Calculated properties

Task: estimate the LAK on r²SCAN geometries result for a Zn atom (bonded to 5 O; 3.48 Å from the defect) at an O vacancy (charge 0; the missing O was bonded to 2 Ga and 1 Zn; nearest metals Ga at 2.3 Å, Zn at 2.7 Å, Ga at 3.1 Å, Ga at 3.2 Å and Zn at 3.5 Å) in amorphous InGaZnO4 (remark: such values missed their lab check; a learned potential made the glass; includes a lasting rearrangement of the glass).
Answer: quadrupole coupling C_Q of ⁶⁷Zn 11.2 MHz